Simulation summary

the reaction Cu(cyclo[CCHCHCHCH])* → Cu* + cyclo[CCHCHCHCH]* on Cu(111) by r²SCAN+rVV10//rev-vdW-DF2 (remark: this method puts whole depositions too far uphill; an adsorbate's ring lies on the surface, and has nearly left its metal) → reaction energy with each species adsorbed separately 0.71 eV
dissociation of adsorbed H₂O₂ into 2 adsorbed OH on Ir(111) with 2.9 preadsorbed PF₃ per nm², cell cross-section 1.03 nm^2 by harmonic transition-state theory on r²SCAN+rVV10//rev-vdW-DF2 (remark: the same calculation in rev-vdW-DF2 missed its lab check on clean surfaces' barriers; any barrier to entering the layer is left out) → log₁₀ of the reaction probability per gas-surface collision at 300 °C, without blocking by the layer 0.0
monoclinic HfO2 [P21/c], Sc on Hf's site next to W on Hf's site, charge +2, spin 1/2, about C1 symmetry, nucleus: Hf with 7 O at 2.03 to 2.20 Å, 2.14 Å from the atom with the most spin by DD-PBE0 on HSE06 geometries → net unpaired spin inside the atomic Voronoi polyhedron -0.014 electrons
the aqueous cleavage of the Si-O bond of Si(OH)F2-OH by F⁻ with NH4⁺, 3 further explicit waters, etchant at 1 mol/L, its parts already together, an alternative to the lowest path found, associative path by ωB97M-V/C-PCM//B3LYP-D4 (remark: this method missed its lab check) → Δ‡G at 25 °C (greatest increase from the reactants or any preceding local minimum) 62.5 kJ mol⁻¹
Al₂O₃(0001) (α phase, clean surface), etch step *AlBr2 + HBr(g) → *AlBr2-Br + H (on 1 O) (HBr splitting its H-Br bond; once the site has reacted with 2 HBr), supercell cross-section 1.37 nm² by HSE06-D3(BJ)//r²SCAN+rVV10 (remark: the reference surface relaxed to a lower form; the site starts with other ligands than the equation's) → calculated electronic gap of the starting thin slab model, counting surface states 5.00 eV, vacuum-referenced highest occupied eigenvalue of the slab prior to the step -7.56 eV, lowest unoccupied level of the slab relative to the vacuum level before reaction -2.56 eV, calculated electronic band gap of the product-adsorbed thin slab, with surface states included 4.26 eV
clean Co(0001) surface, Si atom (bonded to H and 3 N) of intact adsorbed SiH(NMe2)3, adsorption density 1.19 nm⁻² by RPBE ΔSCF on r²SCAN+rVV10 geometries (remark: not checked against measurements; at best metastable, as a reacted form is lower) → core-level Si 2p3/2 binding-energy shift (relative to Si bonded to H and 3 N in gaseous SiH(NMe2)3, after adding the adsorbate-free surface's work function) -0.11 eV
hexagonal GaN, fluorine-manganese pair (Fᵢ–Mn_Ga), charge -1, spin 2, about Cs symmetry, nucleus: Ga with 4 N at 1.89 to 1.96 Å, 3.23 Å from the atom with the most spin, mean of 2 alike by r²SCAN on HSE06 geometries (remark: the isotropic part lacks core polarization; in a test radical the isotropic part was over 25% off the all-electron value) → isotropic hyperfine parameter a(⁶⁹Ga) 10.7 MHz, ⁶⁹Ga anisotropic hyperfine parameter b (A∥ = a + 2b) 0.74 MHz
amorphous In-Ga oxide (In:Ga = 1:1), O atom (bonded to 1 In and 2 Ga; 3.46 Å from the defect) at interstitial H (charge -1; as a hydroxyl; nearest metals Ga at 2.3 Å, In at 2.6 Å, In at 2.7 Å, Ga at 2.7 Å and Ga at 2.7 Å) by DFT-r2SCAN (remark: not checked against measurements; a learned potential made the glass; metals trap two of the electrons, and in HSE06 such forms are almost never as stable as charge +1; includes a lasting rearrangement of the glass; without the cell's charged background, about 0.2 eV higher per unit of positive charge; with the core hole its sign may differ) → initial-state contribution to the O 1s binding energy shift from the average over O atoms in the defect-free film -0.65 eV, change in the atom's initial-state O 1s binding energy on introducing the defect -0.26 eV